Computed values

At the PBEsol level, the W monomer on Cu(111) with a quarter of the first-layer atoms replaced by Zn (remark: the same calculation in r2SCAN+rVV10 missed its lab check on metal adatoms; the added element's arrangement is assumed) shows an energy of adsorption from the free atom (negative for stable adsorption) of -3.751 eV.

According to ωB97M-V//PBE0-D3(BJ), the gas-phase reaction MgCp2(AsH3) → MgCp2 + AsH3 (remark: not checked against measurements; a ligand is only loosely held) has a bond dissociation enthalpy at 298 K of 6.9 kJ mol⁻¹, a ΔrG (298 K, 1 bar) of -19 kJ mol⁻¹, a ΔrG (500 K, 1 bar) of -40 kJ mol⁻¹ and a ΔrG (700 K, 1 bar) of -60 kJ mol⁻¹.